DFT results

[HSE06 on r2SCAN geometries] underdense amorphous InGaZnO4 of density 4.75 g/cm³, O atom (bonded to 2 In and 2 Zn; 3.89 Å from the defect) at interstitial H (charge -1; as a hydroxyl; nearest metals Zn at 2.5 Å, In at 2.6 Å, Zn at 2.6 Å, In at 3.0 Å and Zn at 3.0 Å) (remark: such values missed their lab check; a learned potential made the glass; it may ionize in a larger cell; metals trap two of the electrons, and in HSE06 such forms are almost never as stable as charge +1): ¹⁷O quadrupolar coupling constant C_Q = -2.26 MHz